P-type carriers in CuP4N7 in Pmn21 was studied in HSE06 + SOC, where its highest power factor over relaxation time (300 K) equals 18 ×10¹⁰ W/(m K² s), its highest power factor over relaxation time (600 K) equals 27 ×10¹⁰ W/(m K² s) and its highest power factor over relaxation time (900 K) equals 27 ×10¹⁰ W/(m K² s).
Within r2SCAN, K2Nd2IrO7 in R-3c is found to have a rms displacement at 298 K (O, c) of 0.092 Å and a rms displacement at 298 K (O, perpendicular to c) of 0.107 Å.
Fe2V(PO4)3 in C2/c was studied in r2SCAN+U, where its mean phonon frequency (Fe) equals 260 cm-1, its mean phonon frequency (V) equals 260 cm-1, its mean phonon frequency (P) equals 640 cm-1 and its mean phonon frequency (O) equals 510 cm-1.
Within r2SCAN, In2F3 in C2/m is found to have a strongest infrared line of 260 cm-1, a strongest infrared line's intensity of 331 km/mol, a total infrared intensity of 1767 km/mol and a highest polar longitudinal frequency of 419 cm-1.
Within r2SCAN + SOC, BiOSe in I4/mmm (remark: The undoped crystal's own electrons and holes change the coefficient by 10 μV/K or more up to 10¹⁹ per cm³ at 600 K and up to 10²⁰ at 900 K, and the second set's often at heavier doping and lower temperature too. Those values, of which some even have their sign reversed, hang on the gap, and on giving electrons and holes the same relaxation time. r2SCAN usually makes a gap too narrow. HSE06 gives these bands a gap of 0.86 eV) is found to have a undoped Seebeck coefficient (a, 300 K) of -318 μV/K, a undoped Seebeck coefficient (a, 600 K) of -184 μV/K, a undoped Seebeck coefficient (a, 900 K) of -136 μV/K, a undoped Seebeck coefficient (c, 300 K) of -641 μV/K, a undoped Seebeck coefficient (c, 600 K) of -361 μV/K and a undoped Seebeck coefficient (c, 900 K) of -276 μV/K.
CuSbF7 in Imma was studied in r2SCAN, where its mean phonon frequency (Cu) equals 206 cm-1, its mean phonon frequency (Sb) equals 241 cm-1 and its mean phonon frequency (F) equals 312 cm-1.
Within r2SCAN, RuAsP in Pmn21 is found to have an elastic constant (C44) of 161 GPa, an elastic constant (C55) of 169 GPa and an elastic constant (C66) of 88.8 GPa.
YMn2O5 in Pbam was studied in r2SCAN+U, where its vibrational free energy (50 K) equals 73 meV/atom, its vibrational free energy (100 K) equals 72 meV/atom, its vibrational free energy (200 K) equals 66 meV/atom, its vibrational free energy (298 K) equals 53 meV/atom, its vibrational free energy (600 K) equals -22 meV/atom and its vibrational free energy (1000 K) equals -176 meV/atom.
Free carriers (electrons) in BiCuSF2 in Cmcm was studied in HSE06 + SOC, where its Seebeck coefficient at 900 K (doping 1e+18 per cm³) equals -610 μV/K, its Seebeck coefficient at 900 K (doping 1e+19 per cm³) equals -413 μV/K, its Seebeck coefficient at 900 K (doping 1e+20 per cm³) equals -229 μV/K and its Seebeck coefficient at 900 K (doping 1e+21 per cm³) equals -102 μV/K.
Within r2SCAN, La3Si2O8Cl in C2/c (at 300 K) is found to have a lattice thermal conductivity (a) of 1.4 W/(m K), a lattice thermal conductivity (b) of 1.5 W/(m K) and a lattice thermal conductivity (c) of 1.8 W/(m K).
pirquitasite (silver zinc tin sulfide) in I-4 was studied in r2SCAN + SOC (remark: The undoped crystal's own electrons and holes change the coefficient by 10 μV/K or more up to 10¹⁸ per cm³ at 900 K, and the second set's often at heavier doping and lower temperature too. Those values hang on the gap, and on giving electrons and holes the same relaxation time. r2SCAN usually makes a gap too narrow. HSE06 gives these bands a gap of 1.63 eV), where its undoped conductivity over relaxation time (a, 600 K) equals 0.00040 ×10¹⁸ per Ω m s, its undoped conductivity over relaxation time (a, 900 K) equals 0.018 ×10¹⁸ per Ω m s, its undoped conductivity over relaxation time (c, 600 K) equals 0.00045 ×10¹⁸ per Ω m s and its undoped conductivity over relaxation time (c, 900 K) equals 0.020 ×10¹⁸ per Ω m s.
Within HSE06 + SOC, p-type carriers in tin(II) phosphite in Cc is found to have a Seebeck coefficient at 900 K (doping 1e+18 per cm³) of 699 μV/K, a Seebeck coefficient at 900 K (doping 1e+19 per cm³) of 501 μV/K, a Seebeck coefficient at 900 K (doping 1e+20 per cm³) of 305 μV/K and a Seebeck coefficient at 900 K (doping 1e+21 per cm³) of 125 μV/K.